HSE06 predicts that HfTi2Cu (P4/mmm) has a theoretical bandgap energy of 0.0 eV.
GGA-PBEsol gives MgLu2S3 (P-3m1) (remark: without LO-TO splitting) a highest optical phonon frequency at Γ of 353 cm^-1.
r2SCAN+rVV10 predicts that Ga2Bi2Se5 (P-3m1) has an average volume per atom of 25 Å³/atom.
LDA gives AgYF4 (P4/mmm) (at the lattice parameters of AgSbF4) a conduction-band effective mass of 0.53 m_e.
GGA-PBEsol predicts that Cd4ZnHgSe6 (P1) (remark: doubtful: the gap is so narrow that the bands may be inverted) has a conduction-band effective mass of 0.03 m_e.
GGA-PBEsol gives Mg3LuTe4 (Cmmm) a mass per unit volume of 5.928 g/cm3, a ⟨dNN⟩ of 2.969 angstrom, a lattice parameter along the a axis of 8.552 angstrom, a cell length b of 11.96 angstrom, a lattice parameter c of 4.153 angstrom and an average Lu-site bond length (6 nearest neighbors) of 3.012 angstrom.
r²SCAN gives Pt2Al (Pmma) ((100) biaxial strain, ε = -3%) a first-shell Al bond distance (max.) of 3.055 angstrom and a perpendicular strain ε⊥ along the (100) normal of 3.342 %.
rVV10 gives Zr4Te5S3 (Cm) (remark: doubtful: the average over energy may be far from the value at the Fermi level itself, and can even change the other way) a DOS within ~0.4 eV of EF of 0.257 states/eV per atom.